1. FeBSe3 [P-1]: r2SCAN+rVV10 net magnetic moment 0.00 μB/atom
2. Ta7Si [P2/m]: r2SCAN net magnetic moment 0.00 μB/atom
3. GeTeS [P2_1/c]: r2SCAN net magnetic moment 0.00 μB/atom
4. hexagonal perovskite Ta4Ba5O15: r2SCAN net magnetic moment 0.00 μB/atom
5. ThBeN2 [I-42d]: r2SCAN net magnetic moment 0.00 μB/atom
6. Ni3EuN3 [Pmm2]: r2SCAN (remark: the magnetic order is undecided) net magnetic moment 0.65 μB/atom
7. Fe6VTi [R-3m]: r2SCAN net magnetic moment 1.37 μB/atom
8. Ba5C2F2 [C2/m]: r2SCAN net magnetic moment 0.08 μB/atom
9. SiP2O7 [R-3]: r2SCAN net magnetic moment 0.00 μB/atom
10. Zr2CuO5 [P2_1/c]: r2SCAN net magnetic moment 0.00 μB/atom
11. Ba2WPN5 [R3m]: r2SCAN net magnetic moment 0.00 μB/atom
12. BiSbF [P-1]: r2SCAN+rVV10 (remark: the magnetic order is undecided) net magnetic moment 0.01 μB/atom